Computed values

Crystal; Space group; System; Theory; Remark; Result
porous organosilicate glass (SiCOH) with two methyl groups to three Si (modelled as Si27C18O45H54); -; one Xe atom, at one cell's lowest site, centred 3.34 Å from the nearest atom of the undisturbed glass, closest contact Xe to H 3.38 Å; rev-vdW-DF2 on r²SCAN+rVV10 geometries; "not checked against measurements; the glass is a bond-switching model"; solution energy (from the free gas, negative if bound) -0.32 eV
Nb₂N; P-31m, trigonal; W_Nb defect; optB86b-vdW on r²SCAN geometries; not checked against measurements; solution energy (against bulk W and bulk Nb) 1.22 eV
Ti₂N; P4₂/mnm, tetragonal; Ru_Ti defect; RPBE on r²SCAN geometries; not checked against measurements; solution energy (against bulk Ru and bulk Ti) 1.84 eV
Al atom inserted into amorphous HfO₂; -; charge +3, Fermi level at mid-gap, mean over cells' lowest sites; r2SCAN meta-GGA; "not checked against measurements; a learned potential made the glass; the glass settled further in some cells"; "solution energy (against bulk Al) -3.23 eV; solution energy (against a free Al atom) -6.81 eV"